| crystal | symmetry | system | functional | result |
|---|---|---|---|---|
| Co2 Sn2 Th1 | P4/nmm, no. 129 | - | r²SCAN | density 9.79 g/cm³; energy above competing phases 89 meV/atom; cohesive energy 4.64 eV/atom; states at Fermi level 0.57 per eV per atom |
| O5 Pb3 Ti1 | P2<sub>1</sub>, no. 4 | Si<sub>i</sub> defect | r²SCAN, against HSE06's band edges | defect's donor level, below the conduction-band bottom 0.72 eV; defect's deepest level, from the nearer band edge 1.35 eV |
| Ba1 Ge2 Pd1 | Cmcm, no. 63 | - | r²SCAN | density 6.85 g/cm³; energy above competing phases 39 meV/atom; cohesive energy 4.12 eV/atom; states at Fermi level 0.57 per eV per atom |
| Al8 Bi1 In7 O32 Zn8 (021) | C2/m, no. 12 | - | r²SCAN | surface energy 1.10 J/m² |
| α-BaZn<sub>2</sub>As<sub>2</sub> | - | - | r²SCAN+rVV10 | lowest optical vibration at Γ 51 cm⁻¹; highest vibration at Γ, without the longitudinal shift 231 cm⁻¹ |
| La3Tl | Pm-3m | (211) surface | r²SCAN | surface energy 0.86 J/m² |
| Ga2 Ge1 Te1 (110) | I-42d, no. 122 | - | r²SCAN | adsorption energy of whole H2O in r2SCAN -0.75 eV |
| Y2Ir2Si | C2/c | - | r²SCAN | energy of formation -1.04 eV per atom |